formula, symmetry, case, functional, remark, result
amorphous In-Ga-Zn oxide (In:Ga:Zn = 2:3:1), -, "O atom (bonded to 3 In and 1 Zn; 3.14 Å from the defect) at an O vacancy (charge +2; the missing O was bonded to 1 In and 2 Ga; nearest metals Ga at 2.4 Å, In at 2.5 Å, Ga at 3.4 Å, In at 3.4 Å and Ga at 3.4 Å)", HSE06 on r2SCAN geometries, such values missed their lab check; a learned potential made the glass; includes a lasting rearrangement of the glass, nuclear quadrupole coupling constant C_Q of ¹⁷O -3.19 MHz
hydroxylated w-ZnO(0001) with a bridging OH coverage of 5.6 nm⁻², -, "surface Zn atom (bonded to 4 O; 1.3 Å below the adsorbate-free surface's top heavy atom; one of 3 alike) beside intact adsorbed Hf(NMe2)4, adsorbed at a surface density of 0.92 × 10¹⁴ per cm²", PBEsol ΔSCF on r2SCAN+rVV10 geometries, "its lab check passed, but had no case like this; the slab has an unscreened polarization field; the slab's own field lowers the top's lines by roughly 0.2 eV against the substrate's; its calibration, in a metal, may not carry over; a bond of the surface opens; less sure, as electrons probably drifted into a level that the hole pulls down", binding energy Eb of the zinc 2p3/2 level with respect to the vacuum level of the surface without adsorbates (calibrated to one measured line) 1024.49 eV
"gallium zinc oxide (amorphous, 1 Ga per 1 Zn)", -, "Zn atom (bonded to 4 O; 2.11 Å from the defect) at an O vacancy holding one H (charge +1; as H on metal; the missing O was bonded to 1 Ga and 3 Zn; nearest metals Zn at 2.0 Å, Zn at 2.0 Å, Ga at 2.1 Å, Zn at 2.1 Å and Ga at 3.2 Å)", r2SCAN meta-GGA, "not checked against measurements; a learned potential made the glass; without the cell's charged background, about 0.2 eV higher per unit of positive charge; with the core hole its sign may differ", "initial-state Zn 1s binding energy relative to the average for zinc in the defect-free film 0.11 eV; initial-state contribution to the Zn 1s binding energy shift, referenced to the same atom with no defect present 0.07 eV"
surface reaction NH3* + O* → NH2* + OH* on the Al-terminated Ni2Al3(10-11) surface, -, -, rev-vdW-DF2, -, "N-H bond length in the transition state (breaking bond) 1.36 Å; length of the forming H-O bond in the transition state 1.19 Å; imaginary frequency of the transition state (magnitude, rigid slab) 840 cm-1; net Bader charge of the adsorbate at the transition state -1.72 e; ΔE_ZPE‡ for the forward reaction -0.13 eV"
amorphous Ga2O3, -, "Ga atom (bonded to 4 O; 3.08 Å from the defect) at interstitial H (charge -1; as H on metal; nearest metals Ga at 1.6 Å, Ga at 2.0 Å, Ga at 3.1 Å, Ga at 3.6 Å and Ga at 3.6 Å)", r2SCAN meta-GGA, "not checked against measurements; a learned potential made the glass; usually not the lowest form at this charge; without the cell's charged background, about 0.2 eV higher per unit of positive charge; with the core hole its sign may differ", "initial-state Ga 1s binding energy relative to the average for gallium in the defect-free film -0.08 eV; initial-state contribution to the Ga 1s binding energy shift, referenced to the same atom with no defect present 0.02 eV"
hexagonal tungsten carbide, "P-6m2, #187", "N interstitial defect, N on the C site with the host atom pushed off it, p(N2) = 1 bar, assuming no compound formation", RPBE on rescaled r2SCAN geometries, not checked against measurements, log10 of the nitrogen solubility (atoms per host atom) at 100 °C -61.5; log10 of the nitrogen solubility (atoms per host atom) at 400 °C -36.3; log10 of the nitrogen solubility (atoms per host atom) at 800 °C -24.6
amorphous In-Ga-Zn oxide (In:Ga:Zn = 2:1:1), -, "O atom (bonded to 3 In and 1 Ga; 3.12 Å from the defect) at an O vacancy holding one H (charge -1; as H on metal; the missing O was bonded to 3 In and 1 Zn; nearest metals In at 1.8 Å, In at 2.1 Å, Zn at 2.2 Å, In at 2.3 Å and Ga at 3.2 Å)", r2SCAN meta-GGA, "not checked against measurements; a learned potential made the glass; it may ionize in a larger cell; metals trap two of the electrons, and in HSE06 such forms are almost never as stable as charge +1; without the cell's charged background, about 0.2 eV higher per unit of positive charge; with the core hole its sign may differ", "initial-state O 1s binding energy relative to the average for oxygen in the defect-free film 0.05 eV; initial-state contribution to the O 1s binding energy shift, referenced to the same atom with no defect present -0.15 eV"
Si–N bond rupture upon H3PO4 attack on the silicon nitride model compound Si(OH)3-NHSiH3 in aqueous media, -, "microsolvated with 1 extra H2O, 1 mol·L⁻¹ etchant, associative (via adduct)", PBE0-D3(BJ)/SMD//B3LYP-D4, this method missed its lab check, "ΔGRC relative to isolated reactants (T = 25 °C) 7.1 kJ/mol; G_rel of the 1st TS (forming Si–O bond, 25 °C, zero at separated reactants) 32.2 kJ/mol; Gibbs energy of the addition intermediate at 25 °C measured from the isolated reactants -6.5 kJ/mol; Gibbs free energy of TS2 (Si–N bond cleavage) relative to the separated reactants at 25 °C 13.1 kJ/mol; product-complex free energy at 25 °C, referenced to the free reactants -44.7 kJ/mol"